{"formula": "palladium diselenide (PdSe2)", "sg": "C2/c", "xc": "optB88-vdW", "remark": "doubtful: it includes the strain energy of another functional's geometry", "energy relative to the 1T phase [meV/atom]": 4.09}